IrNaS2 [P-3m1] by DFT (PBEsol) -> electron effective mass 0.37 electron masses
Nb2Rh2GaBi [I-42d] by HSE12s (remark: doubtful) -> electron effective mass 0.26 electron masses
MgTe2Zr [P63/mmc], under an applied pressure of 1 GPa by DFT (r2SCAN) -> electron effective mass 0.63 electron masses
B2InO6Tl [R-3] by DFT (PBEsol) -> electron effective mass 0.44 electron masses
Ag4AlB2GaS8 [C2] by mBJ -> electron effective mass 0.31 electron masses
Na2Se2Sr [P-3m1], +1% biaxial strain parallel to (11-20) by DFT (PBEsol) -> electron effective mass 0.21 electron masses
GaIn2SSe2 [P3m1], under an applied pressure of 0.5 GPa by rev-vdW-DF2 -> electron effective mass 0.07 electron masses
Ga2In4SSe5 [P3m1], under an applied pressure of 4 GPa by r²SCAN+D3(BJ) -> electron effective mass 0.13 electron masses